The initial uptake of MoCl5 after the inhibitor aniline (100 Pa; a layer with a one-molecule gap in each cell wherever it stays) on bare Mo(110) versus amorphous SiO2 with 4.1 OH per nm² (precursor at 10 Pa) was studied in transition-state theory on rev-vdW-DF2//r²SCAN+rVV10 (no better than guessing on published processes) (remark: this method missed its lab check on sticking probabilities; first steps on ideal surfaces, not a film's selectivity; one patch of a glass that a learned potential made; the slab has a lower form; this approach missed its lab check on selectivity; uptake on Mo(110) may be too high; uptake on SiO2 may be too low), where its log10 of the uptake rate ratio of Mo(110) to SiO2 at 250 °C equals 2.0, its log10 of the uptake rate ratio of Mo(110) to SiO2 at 400 °C equals 2.5 and its log10 of the uptake rate ratio of Mo(110) to SiO2 at 550 °C equals 2.8.